Simulation summary

## one Y interstitial in carbon-doped oxide (SiCOH) with a methyl-to-Si ratio of 1/3, charge state q = 0, lowest-energy site per supercell, averaged over supercells
r²SCAN results
remark: the glass is a bond-switching model
Bader effective charge of Y, positive for electron loss: 2.22 e
total magnetization: 1 μ_B

## wurtzite AlN (P63mc), vacancy of N next to interstitial H, charge -1, C1 but nearly Cs symmetry, local vibrational mode: the 3rd highest of 3
RPBE at r2SCAN's lattice results
harmonic vibrational frequency: 1127 1/cm

## the aqueous cleavage of the Si-O bond of Si(OH)3-OAs(OH)2 (a cluster model of arsenic-doped oxide) by HO2⁻ (keeping its O-O bond), 3 further explicit waters, etchant at 1 mol/L, associative path
ωB97M-V/C-PCM//B3LYP-D4 results
remark: this method missed its lab check
G(reactant complex) − G(separated reactants) at 25 °C: -26.2 kJ mol⁻¹
activation free energy from the separated reactants to the first transition state (Si–O bond formation) at 25 °C: 9.5 kJ mol⁻¹
relative Gibbs energy of the intermediate adduct (25 °C, separated reactants taken as zero): -4.1 kJ mol⁻¹
ΔG_TS2 relative to the free reactants (Si-O breaking, T = 25 °C): 14.4 kJ mol⁻¹
ΔG of the product complex vs. separated reactants (25 °C): -22.2 kJ mol⁻¹

## α-cristobalite SiO2(101) surface with 4.9 single silanol groups per nm², band of the Si-O stretch of OH bonded to Si (mixed with the bend of OH bonded to Si; motion of the slab's own bonds; one mode per cell) at the reacting site before the step O-Hf(OMe)3* + H2S → O-Hf(OMe)2(SH)* + MeOH (earlier: Hf(OMe)4 monomer binds at O-H and loses OMe as MeOH), simulation cell of 1.6 nm²
rev-vdW-DF2 results
remark: such values missed their lab check in r2SCAN+rVV10
harmonic frequency: 975 1/cm

## SiH2I(ads) on Si-terminated t-MoSi2(112) (F precoverage = 14.5 nm⁻²), A = 1.24 nm²
r2SCAN+rVV10//rev-vdW-DF2 results
remark: the same calculation in rev-vdW-DF2 missed its lab check on clean surfaces; the surface itself rearranges; the layer rearranges into a higher form than its reference, and a lower one may exist; the layer has a lower arrangement that the search missed; may include a further rebuilding of the surface
E_form (ref. SiH4(g), HI(g), H2(g)): -1.04 eV
shift in adsorption energy vs. the clean surface (positive if weaker): 0.78 eV

## reaction Mo((CH3)3CN)2(N(CH3)2)2* → Mo((CH3)3CN)(N(CH3)2)2* + (CH3)3CN* on Mo(110) precovered with 11.4 Si per nm², A = 1.75 nm²
rev-vdW-DF2 results
remark: the surface itself rearranges
transition-state Mo–N bond length for the bond being broken: 2.36 Å
rigid-slab imaginary frequency at the first-order saddle point, given as a positive number: 129 1/cm
net QTAIM charge on the adsorbate in the transition state: -2.18 e
ΔZPE‡ (forward): -0.04 eV

## Ga dangling bond (backed by three N) with added SH near the interface of Al2O3 on Al0.25Ga0.75N(0001), depth 0.8 Å in the Al0.25Ga0.75N, Ga-polar (0001) face against Al2O3, interface 1
r²SCAN results
remark: one site in one model; shallow levels aren't counted; a lower structure may be missing; the passivant also bonds to other atoms; the passivant doesn't stay bonded at the defect; the defect moves or rebonds away from this site; a nearby site is lower; a lower state of another sort isn't counted; its depth differs with its charge
stable charge state at the VBM of Al0.25Ga0.75N: 2 e
most stable defect charge when the Fermi energy is at the bottom of the Al0.25Ga0.75N conduction band: 0.00 e

## GaSb-I, vacancy on the Ga sublattice, charge -3, atom: Sb with 3 Ga at 2.63 to 2.64 Å, 2.3 Å from the defect
PBEsol ΔSCF on r2SCAN geometries results
remark: such values missed their lab check, which had only other elements; one k-point can split like atoms by about 0.3 eV
Sb 3d core-level shift relative to the perfect crystal: -0.97 eV